Calculated properties

We ran PBEsol + SOC on LaPdSb2 (space group P4/nmm) and found that its energy below which phonons contribute half of the electrical resistivity at 77 K is 3.8 meV. When Ta<sub>4</sub>NbRh (space group Cmmm) is calculated with PBEsol + SOC, the energy below which phonons contribute half of the electrical resistivity at 77 K is 17 meV. When hcp Ag (space group P63/mmc) is calculated with r2SCAN meta-GGA, the energy below which phonons contribute half of the electrical resistivity at 77 K is 11 meV. When RhGe4 (space group P3121) is calculated with r2SCAN meta-GGA, the energy below which phonons contribute half of the electrical resistivity at 77 K is 12 meV. When Zr<sub>3</sub>Ga<sub>5</sub> (space group Cmcm) is calculated with r2SCAN meta-GGA, the energy below which phonons contribute half of the electrical resistivity at 77 K is 14 meV. When BaRu<sub>2</sub>P<sub>2</sub> (space group I4/mmm) is calculated with r2SCAN meta-GGA, the energy below which phonons contribute half of the electrical resistivity at 77 K is 13 meV. When SrPt<sub>5</sub> (space group P6/mmm) is calculated with r2SCAN meta-GGA, the energy below which phonons contribute half of the electrical resistivity at 77 K is 9.6 meV. When InNbS<sub>2</sub> (space group P-6m2) is calculated with r2SCAN meta-GGA, the energy below which phonons contribute half of the electrical resistivity at 77 K is 4.4 meV. When LaRh<sub>3</sub>B<sub>2</sub> (space group P6/mmm) is calculated with r2SCAN meta-GGA, the energy below which phonons contribute half of the electrical resistivity at 77 K is 9.7 meV. When Y<sub>4</sub>ZrN<sub>5</sub> (space group I4/m) is calculated with r2SCAN meta-GGA, the energy below which phonons contribute half of the electrical resistivity at 77 K is 17 meV. We ran r2SCAN meta-GGA on Rh<sub>2</sub>Sb (space group Pnma) and found that its energy below which phonons contribute half of the electrical resistivity at 77 K is 12 meV. When oP10-CrB<sub>4</sub> is calculated with r2SCAN meta-GGA, the energy below which phonons contribute half of the electrical resistivity at 77 K is 25 meV. When CrP<sub>2</sub> (space group C2/m) is calculated with r2SCAN meta-GGA, the energy below which phonons contribute half of the electrical resistivity at 77 K is 26 meV. We ran r2SCAN meta-GGA on Ca<sub>2</sub>MgPd<sub>2</sub> (space group Immm) and found that its energy below which phonons contribute half of the electrical resistivity at 77 K is 11 meV. We ran r2SCAN meta-GGA on Dy2Al3Si2 (space group C2/m) and found that its energy below which phonons contribute half of the electrical resistivity at 77 K is 15 meV. We ran r2SCAN meta-GGA on KHg2-type SrAl<sub>2</sub> and found that its energy below which phonons contribute half of the electrical resistivity at 77 K is 16 meV. When NiCu3 (space group Pmmm) is calculated with r2SCAN meta-GGA, the energy below which phonons contribute half of the electrical resistivity at 77 K is 19 meV. We ran PBEsol + SOC on ordered Hf<sub>0.5</sub>Zr<sub>0.5</sub>C (space group R-3m) and found that its energy below which phonons contribute half of the electrical resistivity at 77 K is 18 meV. We ran r2SCAN meta-GGA on YB12 (space group Fm-3m) and found that its energy below which phonons contribute half of the electrical resistivity at 77 K is 22 meV. We ran r2SCAN meta-GGA on CeRh3 (space group Pm-3m) and found that its energy below which phonons contribute half of the electrical resistivity at 77 K is 14 meV. When LaRhIr (space group Imma) is calculated with r2SCAN meta-GGA, the energy below which phonons contribute half of the electrical resistivity at 77 K is 11 meV. When SrCu<sub>2</sub>Sn<sub>2</sub> (space group C2/m) is calculated with r2SCAN meta-GGA, the energy below which phonons contribute half of the electrical resistivity at 77 K is 9.9 meV. We ran r2SCAN meta-GGA on In2Te (space group P-3m1) and found that its energy below which phonons contribute half of the electrical resistivity at 77 K is 8.0 meV. We ran r2SCAN meta-GGA on Li15Ge4 (space group I-43d) and found that its energy below which phonons contribute half of the electrical resistivity at 77 K is 14 meV. We ran r2SCAN meta-GGA on Nb8Ge (space group Fmmm) and found that its energy below which phonons contribute half of the electrical resistivity at 77 K is 12 meV. When B2 MgAu (space group Pm-3m) is calculated with PBEsol + SOC, the energy below which phonons contribute half of the electrical resistivity at 77 K is 6.0 meV. We ran r2SCAN meta-GGA on YNiSi (space group Pnma) and found that its energy below which phonons contribute half of the electrical resistivity at 77 K is 15 meV. When Sn2Se3 (space group P-3m1) is calculated with PBEsol + SOC, the energy below which phonons contribute half of the electrical resistivity at 77 K is 8.0 meV. We ran PBEsol + SOC on Ca<sub>2</sub>NiPt<sub>2</sub> (space group Immm) and found that its energy below which phonons contribute half of the electrical resistivity at 77 K is 11 meV. When Ba3Nb4O12 (space group Im-3m) is calculated with r2SCAN meta-GGA, the energy below which phonons contribute half of the electrical resistivity at 77 K is 23 meV. We ran r2SCAN meta-GGA on BaIrCuAl5 (space group Imm2) and found that its energy below which phonons contribute half of the electrical resistivity at 77 K is 13 meV. We ran r2SCAN meta-GGA on TiTe<sub>4</sub> (space group P4/mcc) and found that its energy below which phonons contribute half of the electrical resistivity at 77 K is 8.6 meV.